{"compound": "Pd3AgS4", "space_group": "P4_2/m, #84", "system": "neutral Pd vacancy (V_Pd) (site 2 of 2), 32-atom cell", "method": "DFT-HSE06", "calculated HOMO-LUMO gap [eV]": 0.000}
{"compound": "CaScS2", "space_group": "R-3m", "system": "neutral Sc vacancy, 28-atom cell, from the pure elements", "method": "r2SCAN+D3(BJ)-ATM", "formation enthalpy [eV]": 1.76}
{"compound": "chalcopyrite CdSiAs2", "space_group": "I-42d", "system": "Cl substituting for As, 1 in 16", "method": "DFT-r2SCAN", "ΔE_sub [eV]": 0.58}
{"compound": "VMo2NbSe8", "space_group": "P-6m2, #187", "system": "Cl on the Se site (Cl_Se) (site 4 of 4), 1 in 24", "method": "MACE-MPA-0 (machine-learned potential)", "remark": "doubtful: it includes the strain energy of another functional's geometry", "ΔE_sub [eV]": -0.86}
{"compound": "CsCuTiSe3", "space_group": "P2_1/m, #11", "method": "Hartree-Fock", "onset energy of strong light absorption (abs. coeff. 10/μm) [eV]": 7.080, "reflectivity at 589 nm [%]": 12.09, "index of refraction n for 589 nm light": 2.066, "optical extinction coefficient at a wavelength of 589 nm": 0.000, "index of refraction n for 193 nm light": 2.515, "optical extinction coefficient at a wavelength of 193 nm": 0.000}
{"compound": "ScCoZn", "space_group": "P31m, #157", "method": "DFT-HSE06", "average DOS within approximately ±0.4 eV of the Fermi level [states/eV per atom]": 0.533}
{"compound": "La6CuSe5", "space_group": "C2/m, #12", "system": "neutral La vacancy (V_La) (site 2 of 2), 36-atom cell", "method": "DFT-r2SCAN", "average DOS within approximately ±0.4 eV of the Fermi level [states/eV per atom]": 0.624}
{"compound": "vacancy-ordered double perovskite Rb2ZrCl6", "space_group": "Fm-3m", "system": "(111) surface, 17.5 Å film", "method": "SevenNet-l3i5+D3(BJ) (machine-learned potential)", "surface energy γ [J m⁻²]": 0.15}